Ag3Cd (space group P63/mmc), +1.5% equibiaxial strain in (0001) / TPSS / computed band gap 0.00 eV